DFT results

formula	symmetry	system	observed	method	remark	theoretical E_g [eV]
NbScBa2O6	Amm2, #38	-1.5% isotropic strain within the (010) plane	-	HSE06	-	2.52
NbAg4	C2/m	-	-	BLYP	-	0.00
C12H12Br4CuN2	P-1, #2	constrained to the C12H12Cl4CuN2 lattice	-	HSE06+D3(BJ)	doubtful: a missing or small moment may come from starting with too little spin, or none	0.00
Mg2SiGeO6	P1, #1	under uniaxial strain of -1.5% in the [001] direction	-	r²SCAN	-	1.12
selenium dioxide	P4_2/mbc, #135	at 4.5 gigapascals	-	r2SCAN+D3(BJ)	-	4.03
VNiCo4S8	R3m, #160	+3% isotropic strain within the (0001) plane	-	HSE06	doubtful: the step to a band edge, which was taken from another method's bands, may not hold here	0.42
Ba2TiO2S2	P21/m	-	-	HSE06	-	3.62
B2 AlIr	-	+1.5% isotropic strain within the (111) plane	-	GW (G0W0 from PBE)	-	0.00
SnGaPt2Mg4	P-6m2, #187	under uniaxial strain of -0.5% in the [1-100] direction	-	HSE06	-	0.00
cubic perovskite barium titanate	-	-0.8% isotropic strain within the (001) plane	unstrained BaTiO3 (Pm-3m): band gap 3.41 eV (thermal gap from high-temperature equilibrium conductivity (above 600 C), conductivity minimum vs PO2)	HSE06	-	3.18
SnPdTe3Se	P3m1	+1.5% biaxial strain in the (0001) plane	-	HSE06	-	0.00
zirconium monosulfide	P4/nmm, #129	under uniaxial strain of +2% in the [100] direction, other dimensions fixed	unstrained ZrS (NaCl type, Fm-3m): band gap 0 eV (a metal, no gap)	LAK	-	0.00
Al2Ti6O	Fm-3m, #225	-	-	PBEsol+DMFT	-	0.00
InWO4	P-3m1, #164	under biaxial strain of -3% in the (10-10) plane, other dimensions fixed	-	r2SCANh	-	4.56
PdCoLa4N4	Cmmm, #65	-	-	PBEsol+DMFT	-	0.00
cubic perovskite FeBaO3	-	under uniaxial strain of -1.2% in the [111] direction	-	LDA	-	0.00
Pt3SnTe8	P-3m1, #164	+2% isotropic strain within the (0001) plane	-	HSE06+D3(BJ)	-	0.00
ilmenite-type zinc metasilicate	R-3, #148	-	-	LAK	-	4.91
C2H6Br2SSe	P21/c	at 1 GPa	-	r2SCAN+D3(BJ)	-	2.53
Ti3RuRh2	P4/mmm	-	-	r²SCAN	-	0.00
Ni7Co2MoW2	C2/m, #12	-4.5% isotropic strain within the (010) plane	-	HSE06	-	0.00
H2Ca2O3	P-3m1	+1.6% uniaxial strain along [11-20]	-	HSE06	-	5.57
IrCuLa2As2O2	P-4m2, #115	-4.5% isotropic strain within the (001) plane	-	HSE06	-	0.00
Bi2Ca2RbCs	P4mm, #99	-	-	GW (G0W0 from HSE06)	-	2.11